Simulation summary

## TiSi2 (space group Fddd), C54 structure, axes b < a < c, in tension along [010], other stresses relaxed
r2SCAN results
transverse strain ε<sub>⊥</sub> orthogonal to [100] and the load under an applied tensile strain of 1%: -0.2 %
transverse strain ε<sub>⊥</sub> orthogonal to [100] and the load under an applied tensile strain of 2.5%: -0.4 %
transverse strain ε<sub>⊥</sub> orthogonal to [100] and the load under an applied tensile strain of 5%: -0.9 %
transverse strain ε<sub>⊥</sub> orthogonal to [100] and the load under an applied tensile strain of 7.5%: -1.3 %
transverse strain ε<sub>⊥</sub> orthogonal to [100] and the load under an applied tensile strain of 10%: -1.8 %
transverse strain ε<sub>⊥</sub> orthogonal to [100] and the load under an applied tensile strain of 12.5%: -2.2 %

## an extra Ga atom in amorphous Si2N2O, charge +2, mean over cells' lowest sites
r2SCAN results
remark: a learned potential made the glass; the guest binds to a flaw of the glass in some cells
Q<sub>B</sub>(Ga): 1.28 e
total magnetisation: 1 Bohr magnetons

## amorphous MoO<sub>3</sub> surface bearing 4.1 OH groups per square nanometer, a model of the native oxide on Mo metal, reaction Hf(NMe2)4 → Hf(NMe2)3* + NMe2* (Hf(NMe2)4 = tetrakis(dimethylamido)hafnium) at a full inhibitor layer of acetic acid (bound by AcOH + OH* → C2H3O2* + H2O; 4.1 per nm²), 1.46 nm² cell
r²SCAN+rVV10 results
remark: not checked against measurements; a lower path may exist; a structure isn't fully relaxed; from a constrained structure, not a true saddle; one patch of a glass that a learned potential made; other bonds change too; the reference layer relaxed to a lower form
E<sub>TS</sub> − E(separated reactants): -1.12 eV
shift of the transition-state energy by the inhibitor, inhibited less uninhibited surface, each at its best site: 0.13 eV

## unsupported (011) nanosheet comprising 8 cationic layers of orthorhombic Pca21-Hf<sub>0.5</sub>Zr<sub>0.5</sub>O<sub>2</sub>, polar axis c, Hf and Zr in alternate planes, with 1 × (O²⁻ added on the positive face and O²⁻ taken off on the negative face) per 37 Å² cell
r²SCAN on r²SCAN+rVV10 geometries results
remark: not checked against measurements; includes the effect of the field from its faces' net charge; it may have no barrier to the lower form; only metastable
surface excess energy per unit area relative to the parent crystal, averaged over both sides: 1.791 J/m²
energy difference E − E<sub>m</sub> (m: bulk monoclinic P21/c phase): 578.3 meV per cation

## t-ZrO<sub>2</sub> (space group P42/nmc) co-doped with 6.25% Gd and 3.12% Ti on cation sites plus 1.56% compensating V_O per O site, stress-free, one quasi-random Zr29Gd2TiO63 cell
PBEsol results
remark: the same calculation in r2SCAN+rVV10 missed its lab check
total energy relative to the ferroelectric orthorhombic phase (Pca21): -15.1 meV per formula unit

## OH-terminated amorphous Al<sub>2</sub>O<sub>3</sub> (7.2 OH nm⁻²), reaction [C5H7O2]* + Ru(EtCp)2 → EtCp* + [C5H7O2]Ru(EtCp)* (Ru(EtCp)2 = bis(ethylcyclopentadienyl)ruthenium) at a full inhibitor layer of acetylacetone (enol) (bound by Hacac + OH* → C5H7O2* + H2O; 3.6 per nm²), less one molecule per cell,, 1.11 nm² cell, gas at 10 Pa
transition-state theory on HSE06-D3(BJ)//r²SCAN+rVV10 results
remark: not checked against measurements; from a constrained structure, not a true saddle; one patch of a glass that a learned potential made; the final products' energy is unknown; the slab has a lower form; with estimated vibrations
lg(r<sub>net</sub> / s⁻¹) per site, competing pathways excluded, T = 150 °C: -71.0
lg(r<sub>net</sub> / s⁻¹) per site, competing pathways excluded, T = 250 °C: -57.9
lg(r<sub>net</sub> / s⁻¹) per site, competing pathways excluded, T = 350 °C: -49.0

## In-Ga-Zn oxide (amorphous, 2:2:1 metal atomic ratio), In atom (bonded to 5 O; 3.26 Å from the defect) at interstitial H (charge -1; as a hydroxyl; nearest metals Ga at 2.4 Å, In at 2.4 Å, Zn at 2.5 Å, Zn at 2.7 Å and In at 3.1 Å)
LAK on r²SCAN geometries results
remark: such values missed their lab check, which had only other elements; a learned potential made the glass; metals trap two of the electrons, and in HSE06 such forms are almost never as stable as charge +1; includes a lasting rearrangement of the glass
¹¹⁵In NMR quadrupolar coupling parameter C_Q: -293 MHz

## elementary step CH<sub>3</sub>NCH<sub>2</sub>* → CH<sub>3</sub>NCH* + H* on the N-terminated (10-11) surface of ε-phase TaN
harmonic transition-state theory on rev-vdW-DF2 results
remark: this method missed its lab check on barriers
log₁₀ of the forward rate constant k<sub>f</sub> (s⁻¹) at 200 °C: 8.9
log₁₀ of the forward rate constant k<sub>f</sub> (s⁻¹) at 300 °C: 9.6
log₁₀ of the forward rate constant k<sub>f</sub> (s⁻¹) at 400 °C: 10.1
log10 of the backward rate constant in site⁻¹ s⁻¹ at 300 °C and unit coverages: 2.6
base-10 logarithm of the reactive sticking coefficient at 300 °C: 0.0

## single gas-phase pair of neutral Si and Tc atoms, lowest electronic state found
scalar-relativistic r²SCAN results
ΔE from the lowest to the next-lowest electronic configuration found at R = 1.3 Å: 0.59 eV
ΔE from the lowest to the next-lowest electronic configuration found at R = 1.5 Å: 0.20 eV
ΔE from the lowest to the next-lowest electronic configuration found at R = 1.6 Å: 0.67 eV

## α-cristobalite SiO<sub>2</sub>(101) surface with 2.4 OSi(CH3)3 and 2.4 OH groups per nm², C atom (in CO2; bonded to 2 O, and to C of the surface) of reacted CO2 (turned into C2H3O2 (with CH3 from the slab, on Si)), coverage 0.61 per nm²
r²SCAN+rVV10 results
remark: one of several forms of this termination; other products may be lower
min. C-O bond distance: 1.21 Å
maximum C–O bond length: 1.36 Å
carbon–carbon bond length to the surface: 1.49 Å
vertical distance above the highest heavy atom of the adsorbate-free surface: -0.3 Å

## Si–C bond scission by water in the low-k SiOCH cluster model SiF<sub>3</sub>–CH<sub>3</sub> under aqueous conditions, 4 further explicit waters, in pure water, associative path
r²SCAN-D4/SMD//B3LYP-D4 results
remark: this method missed its lab check
ΔG of the product complex vs. separated reactants (25 °C): -70.2 kJ/mol

## amorphous InGaZnO4, Ga atom (bonded to 4 O; 3.73 Å from the defect) at an O vacancy holding one H (charge -1; as H on metal; the missing O was bonded to 2 Ga and 1 Zn; nearest metals Ga at 1.9 Å, Zn at 2.5 Å, Ga at 2.9 Å, Ga at 3.1 Å and In at 3.6 Å)
r2SCAN results
remark: such values missed their lab check; a learned potential made the glass; metals trap two of the electrons, and in HSE06 such forms are almost never as stable as charge +1; includes a lasting rearrangement of the glass
⁷¹Ga C_Q: 11.5 MHz
η<sub>Q</sub>: 0.12

## CrB-type NbB (space group Cmcm)
r²SCAN + spin-orbit coupling + Boltzmann transport results
remark: the same calculation in r2SCAN missed its lab check
a-axis phonon-limited resistivity at 295 K: 12.9 μΩ·cm
phonon-limited electrical resistivity along b at 295 K: 8.94 μΩ·cm
electrical resistivity due to phonon scattering at 295 K, current along c: 8.48 μΩ·cm
direction-averaged phonon-limited resistivity at 295 K: 9.75 μΩ·cm

## the gas-phase silylation MoO2I2 + Si2H6 → MoO2(SiH3)I + SiH3I
ωB97X-D3(BJ) results
transition-state entropy at 298 K and 1 bar (relative to the separated reactants, singlet path): -173.0 J/(mol K)
zero-point contribution to the transition-state enthalpy (relative to the separated reactants, singlet path): 7.6 kJ/mol

## S on the W site at the coincidence interface between tetragonal WSi<sub>2</sub>(110) and N-terminated TiN(111), one solute atom per 0.71 nm², matched at 4:9 surface cells, rotated by 0.2°, TiN strained by 1.2% and 0.4%
r2SCAN results
remark: not checked against measurements; an idealized interface, with no sites tried inside the TiN; the solute relaxes over 1 Å off that site
segregation energy at the most stable site, relative to a substitutional site in bulk WSi<sub>2</sub> (negative = favorable segregation): -4.59 eV

## bare Ru(0001) surface, C atom (in C5H5Co; bonded to H, 2 C and Co; one of 5 alike) of the adsorbed product of the step Co(C5H5)(CO)* → Co(C5H5)* + CO* (earlier: CoCp(CO)2 dissociates at its bond to CO), coverage 0.99 per nm²
r²SCAN on r²SCAN+rVV10 geometries results
remark: not fully relaxed in its magnetic state; may be in another magnetic state; the product may have lower forms
Bader charge on C in the ground state: -0.13 e
Bader atomic charge q(C) in the core-hole final state, hole charge counted: -1.24 e
Bader electron gain ΔN of the adsorbate in response to core ionization (overestimates the transferred charge): 0.80

## sinoite (Si<sub>2</sub>ON<sub>2</sub>), Si-site In
DD-RSH-CAM results
remark: a lower state may be missing; the host's gap may be too wide; this method missed its lab check
ε(-1/-3) − E<sub>v</sub>: 6.93 eV
E<sub>c</sub> − ε(-1/-3): 1.17 eV

## RuH(CO)(g) dissociating to RuH(g) and CO(g)
ωB97M-V//ωB97X-D3(BJ) results
remark: not checked against measurements
BDE at 0 K: 1.96 eV

## fluorinated β-Ga<sub>2</sub>O<sub>3</sub> (010) surface with an F coverage of 11.6 nm⁻², ligand transfer F* + Al(CH3)3 → CH3* + AlF(CH3)2, which hands CH3 to a top Ga atom (originally bonded to 3 F and 2 O), 1.37 nm² cell
r²SCAN+rVV10 results
remark: the surface is metastable, as it has a lower form
r(C–Ga) for the newly formed bond, product: 1.92 Å

## H<sub>3</sub>O⁺-assisted hydrolysis of Ga(OH)<sub>2</sub>(H<sub>2</sub>O)–PH<sub>2</sub> (a cluster mimicking GaP) at the Ga–P bond in water, 6 further explicit waters, etchant at 1 mol/L, hydrolysis
ωB97M-V/C-PCM//B3LYP-D4 results
remark: this method missed its lab check; in ωB97M-V/SMD it lies below a neighboring minimum, so is no barrier from that side; includes the metal's uptake of water; the metal may hold too few waters
ΔG‡(TS2) with respect to the separated reactants for Ga–P bond scission at 25 °C: -20.9 kJ/mol

## AuAl (space group P2<sub>1</sub>/m), averaged over orientations, single crystal with fully diffuse surfaces
RPBE + a Boltzmann size-effect model results
remark: not checked against measurements; its bulk resistivity comes from a calculation that missed its lab check
resistivity of a 5 nm wide square wire at 295 K: 44.7 μΩ·cm
resistivity of a 10 nm wide square wire at 295 K: 29.0 μΩ·cm
resistivity of a 20 nm wide square wire at 295 K: 21.1 μΩ·cm
resistivity of a 50 nm wide square wire at 295 K: 16.5 μΩ·cm

## an NbOI2-type monolayer of NbOCl2, at +2% biaxial strain, relaxed from a polar start
HSE06 on r²SCAN+rVV10 geometries results
remark: not checked against measurements
computed band-gap energy: 2.0 eV

## antipolar Pbca phase of Hf<sub>0.5</sub>Zr<sub>0.5</sub>O<sub>2</sub> with Dy substituted on 18.8% of the cation sites and 4.69% of the O sites vacant for charge compensation, stress-free, one quasi-random Hf13Zr13Dy6O61 cell
r²SCAN+rVV10 results
remark: the antipolar phase is strongly distorted; a more distorted form of the stress-free antipolar phase is lower
effective coordination number around Dy: 6.6
mean interatomic distance from Dy to its bonded neighbors: 2.302 Å
effective coordination number around Hf: 6.5
mean interatomic distance from Hf to its bonded neighbors: 2.128 Å
effective coordination number around Zr: 6.6
mean interatomic distance from Zr to its bonded neighbors: 2.142 Å

## gaseous WF(OH), name: fluoro(hydroxo)tungsten
ωB97X-D3(BJ) results
remark: a ground state's spin is unsure
W partial atomic charge (Hirshfeld): 0.27 e
F partial atomic charge (Hirshfeld): -0.21 e
hydroxo ligand Hirshfeld charge q(OH): -0.07 e
Hirshfeld spin density on W: 2.02
Hirshfeld spin density on F: -0.01
Hirshfeld spin density on the hydroxide ligand: -0.01

## amorphous InGaO_x (In/Ga = 3/1), O atom (neighbours Ga at 1.92 Å (which has 4 O), In at 2.07 Å (5 O), In at 2.24 Å (6 O)), defect-free, quenched sample 3, 1 eV broadening, energy scale calibrated to ZnO's measured peak
LAK with a full core hole on r²SCAN geometries results
remark: not checked against measurements; a learned potential made the glass
maximum cross-section σ<sub>max</sub> of the 1st of 3 O K-edge absorption peaks: 1.01 Mb
oxygen K-edge photoabsorption cross section at peak 2 of 3: 0.88 Mb
O K-edge XANES intensity at the top of peak 3 of 3 (as a cross section): 0.63 Mb

## Heusler Ni<sub>2</sub>ZrSn
r²SCAN + Boltzmann transport with electron-phonon scattering results
remark: this method missed its lab check
intrinsic (phonon-limited) resistivity ρ at 295 K: 56.3 μΩ·cm
EMFP at 295 K (ρλ product / phonon-limited resistivity): 2.43 nm

## O-covered Ir(111) (0.25 ML, fcc sites, 2×2), surface Ir atom (bonded to 9 Ir, and to N of the adsorbate; 1.2 Å below the adsorbate-free surface's top heavy atom) beside intact adsorbed N2O, coverage 0.98 per nm²
PBEsol ΔSCF on r²SCAN+rVV10 geometries results
remark: at best metastable, as a reacted form is lower
Ir 4f7/2 core-level binding energy relative to E<sub>F</sub> (calibrated against one experimental peak): 60.66 eV
Ir 4f7/2 core-level shift with respect to the substrate line: -0.15 eV

## gas-phase dissociative ionization e⁻ + Rh(Me-amd)(CO) → Rh(CO)⁺ + Me-amd + 2 e⁻, Me-amd: N,N'-dimethylacetamidinato
r²SCAN-D4//ωB97X-D3(BJ) results
remark: not checked against measurements
thermodynamic energy threshold E<sub>thr</sub> at 0 K: 11.20 eV

## bulk InAs (F-43m) in which Te substitutes for 6.25% of the As (N_Te = 1.1×10²¹ cm⁻³), periodic array of neutral dopants, at the undoped r2SCAN+rVV10 lattice, site symmetry -43m
r2SCAN results
remark: not checked against measurements
mean bond distance between the tellurium atom and its first neighbours: 2.870 Å
Te off-center displacement: 0.00 Å
average nearest-neighbor distance of the replaced atom in the undoped crystal: 2.634 Å

## dissociation of adsorbed AlBr<sub>2</sub> into adsorbed AlBr and an adsorbed Br atom on Al-terminated γ-TiAl(110)
RPBE//rev-vdW-DF2 results
forward barrier E<sub>a</sub>,fwd, referenced to the adsorbed reactant: 0.29 eV

## amorphous In-Ga-Zn oxide (In:Ga:Zn = 1:1:4), H atom (of a hydroxyl; nearest O at 0.974 and 1.87 Å; its O has Zn at 2.01 Å (which has 4 O), In at 2.19 Å (6 O), Zn at 2.28 Å (5 O)) at an O vacancy holding two H (charge +2; as one H on metal and a hydroxyl; the missing O was bonded to 2 Ga and 1 Zn; nearest metals Ga at 1.8 Å, Zn at 1.9 Å, Ga at 2.0 Å, Ga at 3.2 Å and Ga at 3.4 Å)
HSE06 on r²SCAN geometries results
remark: such values missed their lab check, which had only other elements; a learned potential made the glass
electric quadrupole coupling constant C_Q of the ²H nucleus: 0.262 MHz
η<sub>Q</sub>: 0.04

## reaction AlH(Me-amd)* → Al(Me-amd)* + H* on Al/Sc-terminated Al3Sc(111), Me-amd: N,N'-dimethylacetamidinate
RPBE//rev-vdW-DF2 results
forward barrier E<sub>a</sub>,fwd, referenced to the adsorbed reactant: 0.51 eV